First-principles data

compound	space group	theory	magnetic moment [μB/atom]
cubic BaPo	Fm-3m	r²SCAN+rVV10	0.00
monoclinic Ti2Sb3S4	P2_1/m	r²SCAN+D4	0.00